First-principles data

Q: What does LDA on r2SCAN+rVV10 geometries give for a wurtzite AlN(0001) thin-film capacitor with its top and bottom Pt(111) electrodes shorted together (ferroelectric: 10 cation layers, single domain, electrodes: FCC Pt strained to the ferroelectric, interfaces: abrupt) (remark: the same calculation in HSE06 missed its lab check; an electrode reconstructed)?
A: The electron barrier Φe at the interface with negative bound polarization charge is 3.08 eV, the EC − EF at the interface that the polarisation points towards is 3.07 eV, the hole Schottky barrier height with polarization pointing away from the interface is 1.25 eV and the hole Schottky barrier height with polarization pointing toward the interface is 1.25 eV.